The band of the Si-O stretch of O bonded to Mo and Si (mixed with the bend of OH bonded to Si; one mode per cell) at the reacting site before the step O-Mo(NMe2)3* → O-MoH(NMe2)2* + MeN=CH2 (earlier: Mo(NMe2)4 binds at O-H and loses NMe2 as HNMe2) on (101) surface of α-cristobalite SiO2 with 4.9 Q³ silanols/nm² (1.6 nm² surface cell) was studied in r²SCAN+rVV10 (remark: not checked against measurements), where its out-of-plane IR intensity per cell equals 310 km/mol.